With HSE, we obtain for Ga9As8N (P1) a bandgap calculated with spin–orbit coupling (SOC) of 0.62 eV, a volumetric mass density of 5.38 g/cm3 and an E_compound − E_competing phases of 89 meV/atom.

Calculations on BaMg24Zn7S32 (P-43m) with r2SCANh yield an average volume per atom of 22 Å3/atom.

Calculations on MgAlCrO4 spinel (Imma) with r²SCAN yield an E_form of -2.9 eV/atom.

Calculations on the (110) surface of NiOsSb4 (P2/m) (slab: large) with RPBE yield an Ead of H using RPBE of -0.39 eV.

With r2SCAN+rVV10, we obtain for Hg2ZnTeS2 (Cmc21) an average volume per atom of 26 Å3/atom.

With the study of doping limits (r2SCAN, against HSE06's band edges), we obtain for monoclinic gallium sesquioxide a lowest Fermi level attainable by p-type doping, referenced to the VBM of 0.93 eV and an n-type pinning energy below the CBM of -0.83 eV.

Calculations on a PbTi2O6(0 2 1) slab (Pbcn) with r²SCAN yield a surface formation energy of 1.1 J/m2.

Calculations on Ni9O10 (P-1) with r²SCAN yield a net spin moment of 0.0 μB per atom.

Calculations on the (0001) surface of LaAu2 (P6/mmm) with r²SCAN yield a surface formation energy of 0.9 J/m2.

Calculations on barium disilicate (C2/c) with r²SCAN yield an E_form of -3.2 eV/atom. In the lab, BaSi2O5 (Pnma) shows a formation enthalpy of -2553.1 kJ/mol (298 K).

With GGA-PBEsol, we obtain for La6WO12 (R-3) a mean surface energy of the equilibrium morphology of 0.687 J/m2, a surface area fraction of the dominant form on the equilibrium crystal shape of 67 %, a degree of flatness of the equilibrium particle shape of 1.04, an elongation of the Wulff polyhedron of 1, a particle sphericity from the Wulff construction of 0.86 and a 5 nm particle formation energy of -3.206 eV/atom.

Calculations on the (31-2) surface of Ag8Al3 (C2/m) with r²SCAN yield a work function Φ of 4.7 eV.

Calculations on a palladium monoselenide(1 1 1) slab (P42/m) with r²SCAN yield a work function Φ of 5.0 eV.

With HSE, we obtain for Cu2SiS3 (Cmc21) a minimum anti-site pair energy of 2.89 eV.

Calculations on BiInS (Pnma) with r2SCAN+rVV10 yield a net spin moment of 0.0 μB per atom.

With r2SCAN+rVV10, we obtain for AgZn2InTe4 (Pm) an E_form of -0.4 eV/atom.